GGA-PBEsol predicts that substitutional As on the S site (As(S)) (site 1 of 7) in Mg2Zn6S7Se in No. 6 (substitution level 1/14) has a substitution energy E_sub of 2.48 eV. SCAN predicts that Ga substituting for Sn in Sn2Ge5Si5 in P-4m2 (1 in 4) (remark: doubtful: it includes the strain energy of another functional's geometry) has a substitution energy E_sub of -0.14 eV. HSE06 hybrid DFT predicts that substitutional Cu on the Au site (Cu(Au)) in Ti6PtAu in No. 200 (substitution level 1/4) (remark: doubtful: it includes the strain energy of another functional's geometry) has a substitution energy E_sub of 1.49 eV. GGA-PBEsol gives substitutional Ni on the Cr site (Ni(Cr)) in CrGa2AlO6 in No. 146 (substitution level 1/4) a substitution energy E_sub of 3.16 eV. DFT-LDA gives Re substituting for Sn in RhSn2 in I4/mcm (1 in 16) (remark: doubtful: it includes the strain energy of another functional's geometry) a substitution energy E_sub of 3.21 eV. HSE06 hybrid DFT predicts that substitutional Fe on the Ti site (Fe(Ti)) in TiCu2Al in No. 225 (substitution level 1/8) has a substitution energy E_sub of 1.03 eV. r2SCAN meta-GGA predicts that S substituting for P (site 3 of 7) in In4GaAl2P7 in Imm2 (1 in 14) has a substitution energy E_sub of 0.46 eV. AM05 gives substitutional As on the P site (As(P)) in Ag2HPS4 in No. 1 (substitution level 1/4) (remark: doubtful: it includes the strain energy of another functional's geometry) a substitution energy E_sub of 0.97 eV. GGA-PBEsol gives substitutional Mg on the Ag site (Mg(Ag)) (10-fold site) in SrAuAg2 in No. 160 (substitution level 1/16) a substitution energy E_sub of -0.18 eV. SOGGA predicts that substitutional O on the F site (O(F)) in MgTl2MnF6 in No. 225 (substitution level 1/18) (remark: doubtful: it includes the strain energy of another functional's geometry) has a substitution energy E_sub of 1.81 eV. PET-MAD-S 1.6 (machine-learned potential) gives substitutional Li on the Si site (Li(Si)) in Hf3Si2 in No. 127 (substitution level 1/12) a substitution energy E_sub of 2.95 eV. SCAN+rVV10 predicts that substitutional Sn on the Pd site (Sn(Pd)) in 1T-palladium diselenide (substitution level 1/9) has a substitution energy E_sub of 0.31 eV. r2SCAN meta-GGA predicts that substitutional Al on the B site (Al(B)) in tungsten hemiboride (W2B) in No. 140 (substitution level 1/8) has a substitution energy E_sub of 2.08 eV. GGA-PBEsol gives Ni substituting for Pd in Y3PdAg2 in P4/mmm (1 in 4) a substitution energy E_sub of 1.06 eV. r2SCAN meta-GGA predicts that substitutional Br on the S site (Br(S)) (site 1 of 2) in Sc4SeS3 in No. 65 (substitution level 1/12) has a substitution energy E_sub of 2.96 eV. GGA-PBEsol predicts that Al substituting for V in tetragonal zircon BiVO4 in I41/amd (1 in 6) has a substitution energy E_sub of 3.56 eV. r2SCAN meta-GGA predicts that substitutional vanadium on the Mo site in Ca2ScMoO6 in No. 12 (substitution level 1/4) has a substitution energy E_sub of -1.85 eV. r²SCAN+rVV10 gives substitutional Hg on the Ga site (Hg(Ga)) in digallium pentatelluride (Ga2Te5) in No. 87 (substitution level 1/16) a substitution energy E_sub of 1.40 eV. r2SCAN meta-GGA predicts that substitutional Si on the Sn site (Si(Sn)) in Ti2Sn in No. 194 (substitution level 1/12) has a substitution energy E_sub of -0.59 eV. PET-OMAD-S (machine-learned potential) predicts that substitutional Cs on the K site (Cs(K)) in KNa4I5 in No. 71 (substitution level 1/5) has a substitution energy E_sub of 0.16 eV. MACE-MPA-0 (machine-learned potential) predicts that substitutional Ta on the Zr site (Ta(Zr)) in ZrPd5As in No. 123 (substitution level 1/4) has a substitution energy E_sub of 1.58 eV. GGA-PBEsol predicts that substitutional Ni on the Pt site (Ni(Pt)) (11-fold site) in LaPt6Ge3Si in No. 187 (substitution level 1/18) has a substitution energy E_sub of 0.36 eV. rev-vdW-DF2 gives substitutional Pt on the Pd site (Pt(Pd)) (site 2 of 3) in Y2Pd4GaSn3 in No. 21 (substitution level 1/12) (remark: doubtful: it includes the strain energy of another functional's geometry) a substitution energy E_sub of -0.09 eV. r2SCAN meta-GGA predicts that substitutional Co on the Cu site (Co(Cu)) in IrCu2 in No. 164 (substitution level 1/18) has a substitution energy E_sub of 0.35 eV.